compound, space group, method, "computed Eg (G0W0, no excitonic correction) [eV]"
Bi2TiO5, Cmc2_1, "G0W0@r2SCAN, before the exciton", 4.34
Ca3Al2N4, C2/c, "G0W0@r2SCAN, before the exciton", 4.42
wurtzite-derived Zn2PN3, -, "G0W0@r2SCAN, before the exciton", 4.40
MgIn2GeN4, I-42m, "G0W0@r2SCAN, before the exciton", 2.11
Al5As3S3, Cm, "G0W0@r2SCAN, before the exciton", 2.94
YScO3 (yttrium scandate), Ibca, "G0W0@r2SCAN, before the exciton", 6.24
Sc3BO6, Pnma, "G0W0@r2SCAN, before the exciton", 7.04
Li2TeO4 (lithium tellurate), P2_1/c, "G0W0@r2SCAN, before the exciton", 5.30
Li2CdGeS4, Pmn2_1, "G0W0@r2SCAN, before the exciton", 4.09
Ba3Mo2O9, R-3c, "G0W0@r2SCAN, before the exciton", 4.78
Cs2ScInF6, Fm-3m, "G0W0@r2SCAN, before the exciton", 6.80
BaBS3, P1, "G0W0@r2SCAN, before the exciton", 3.18